First-principles data

crystal	case	method	remark	result
crystalline SiO₂ in the α-cristobalite form, (101) face, with 4.9 F atoms/nm²	ligand transfer F* + HCl → Cl* + HF, which hands Cl to a top Si atom (originally bonded to 3 O and 1 F), surface area of 1.63 nm² per cell	ωB97M-V//r2SCAN+rVV10 with a CCSD(T) cluster correction	not checked against measurements	adsorption energy before reaction (negative if bound) -0.19 eV; net reaction energy including product desorption, relative to the separated reactants 0.55 eV; ΔE_rxn (separated reactants → adsorbed products, before desorption) 0.36 eV; desorption energy (E_des) of the gas-phase product 0.20 eV
amorphous ternary oxide containing indium and zinc in a mole ratio of 2 to 1	Zn atom (neighbours O at 1.99, 2.02 and 2.04 Å; H at 1.62 Å; nearest metal In at 2.90 Å; 1.62 Å from the defect) at an O vacancy holding one H (charge +1; as H on metal; the missing O was bonded to 3 In and 1 Zn; nearest metals Zn at 1.8 Å, In at 2.1 Å, In at 2.3 Å, In at 2.6 Å and In at 3.4 Å)	LAK on r2SCAN geometries	such values missed their lab check; a learned potential made the glass; the sign means little, as η is near 1	⁶⁷Zn quadrupole coupling constant (C_Q) -20.9 MHz; ηQ 0.95